Computed values

Calculations on Th3Pd5-type Er₃Si₅ (face: (0 0 1), rich: Si) with r2SCAN meta-GGA yield a surface energy of the most stable (001) termination in the Si-rich limit of 1.49 J/m².